{"compound": "WC-type tantalum nitride", "system": "vacancy-Pt pair (v(Ta)–Pt(Ta)), in the lowest-energy configuration along its migration path", "method": "RPBE", "remark": "not checked against measurements", "V_rel [Å3]": -0.6}
{"compound": "diamond cubic Si", "space_group": "Fd-3m", "system": "Al on Si's site next to Au on Si's site, in its lowest form at each charge", "method": "HSE", "remark": "the spin is unsure", "relaxation volume of the defect with charge 0 [Å3]": 7.9, "rate of change of formation energy with (001) in-plane biaxial tensile strain at charge 0 [meV/%]": -61, "minimum ∂E_form/∂ε over orientations, uniaxial tension along [110] with lateral relaxation, charge state 0 [meV/%]": -65, "highest slope of formation energy vs. tensile strain among defect orientations, uniaxial stress along [110], charge 0 [meV/%]": 8}
{"compound": "RuTi", "space_group": "Pm-3m, no. 221", "system": "C trapped at a vacancy of Ru, carbon with 1 Ru and 4 Ti in its coordination shell", "method": "r²SCAN", "remark": "rough, from a coarse k-mesh", "V_rel [Å3]": 1.2}
{"compound": "monoclinic zirconia", "space_group": "P21/c, no. 14", "system": "Fe interstitial, in the lowest-energy configuration along its migration path", "method": "HSE", "remark": "not checked against measurements", "relaxation volume of the defect with charge 0 [Å3]": 7.1}
{"compound": "gallium nitride", "system": "Si-Fe pair (Si(Ga)–Fe(Ga)), lowest-energy configuration for each charge state", "method": "DD-r²SCAN", "remark": "not checked against measurements", "relaxation volume at charge +1, Fermi level at the top of the valence band [Å3]": -3.9, "ΔV_rel (q = +1, E_F = E_C) [Å3]": 2.2, "formation energy shift per percent of tensile biaxial (001) strain, q = +1, at E_F = E_V [meV/%]": 36, "minimum ∂E_form/∂ε over orientations, uniaxial tension along [100] with lateral relaxation, charge state +1, Fermi level at E_v [meV/%]": 5, "max ∂E_form/∂ε for [100] uniaxial stress, tension positive, maximum taken over orientations, charge state q = +1, ε_F = VBM [meV/%]": 17}
{"compound": "TiAlN2", "space_group": "I41/amd, no. 141", "system": "He hopping between interstitial positions, highest saddle point for 3D diffusion, He coordinated by 1 Al and 1 N, host Al displaced from lattice sites", "method": "r²SCAN", "remark": "rough, from a coarse k-mesh", "V_rel [Å3]": 8.1}
{"compound": "rock-salt ZrN", "space_group": "Fm-3m", "system": "Sn on Zr's site next to a vacancy of Zr, in the lowest form on its migration path", "method": "RPBE", "remark": "a rival form or path lies close; not checked against measurements", "V_rel [Å3]": 0.2}
{"compound": "rutile germanium dioxide", "system": "substitutional Ir on the Ge site, lowest-energy configuration for each charge state", "method": "r²SCAN", "remark": "not checked against measurements", "relaxation volume at charge -1, Fermi level at the top of the valence band [Å3]": 7.0, "ΔV_rel (q = -1, E_F = E_C) [Å3]": -1.3, "formation energy shift per percent of tensile biaxial (001) strain, q = -1, at E_F = E_V [meV/%]": -84, "slope of defect formation energy vs. tensile strain, uniaxial stress along [100], charge -1, Fermi level at the valence band edge [meV/%]": -22}
{"compound": "wurtzite AlN", "space_group": "P63mc", "system": "Ga on Al's site next to Si on Al's site, in its lowest form at each charge", "method": "HSE", "remark": "not checked against measurements", "relaxation volume at charge -1, Fermi level at the top of the valence band [Å3]": 6.2, "ΔV_rel (q = -1, E_F = E_C) [Å3]": -0.8, "formation energy shift per percent of tensile biaxial (001) strain, q = -1, at E_F = E_V [meV/%]": -129, "minimum ∂E_form/∂ε over orientations, uniaxial tension along [100] with lateral relaxation, charge state -1, Fermi level at E_v [meV/%]": -50, "max ∂E_form/∂ε for [100] uniaxial stress, tension positive, maximum taken over orientations, charge state q = -1, ε_F = VBM [meV/%]": -39}
{"compound": "germanium", "system": "H-vacancy pair (H(i)–v(Ge)), lowest-energy configuration for each charge state", "method": "DD-r²SCAN", "relaxation volume of the defect with charge 0 [Å3]": -8.8, "lowest (most negative or least positive) strain derivative of the formation energy among defect orientations, (001) biaxial tension, q = 0 [meV/%]": 20, "largest (most positive or least negative) strain derivative of the formation energy among defect orientations, (001) biaxial tension, q = 0 [meV/%]": 119, "minimum ∂E_form/∂ε over orientations, uniaxial tension along [110] with lateral relaxation, charge state 0 [meV/%]": -12, "highest slope of formation energy vs. tensile strain among defect orientations, uniaxial stress along [110], charge 0 [meV/%]": 128}
{"compound": "theta-alumina", "system": "C interstitial, in the lowest-energy configuration along its migration path", "method": "HSE", "remark": "not checked against measurements", "relaxation volume at charge -2, Fermi level at the top of the valence band [Å3]": 14.6, "ΔV_rel (q = -2, E_F = E_C) [Å3]": 0.1}
{"compound": "4H-silicon carbide", "space_group": "P63mc, no. 186", "system": "Cl-C pair (Cl(C)–C(Si)), lowest-energy configuration for each charge state", "method": "r²SCAN", "remark": "not checked against measurements", "relaxation volume at charge +1, Fermi level at the top of the valence band [Å3]": 1.9, "ΔV_rel (q = +1, E_F = E_C) [Å3]": 2.3, "formation energy shift per percent of tensile biaxial (001) strain, q = +1, at E_F = E_V [meV/%]": -144, "minimum ∂E_form/∂ε over orientations, uniaxial tension along [100] with lateral relaxation, charge state +1, Fermi level at E_v [meV/%]": -102, "max ∂E_form/∂ε for [100] uniaxial stress, tension positive, maximum taken over orientations, charge state q = +1, ε_F = VBM [meV/%]": 31}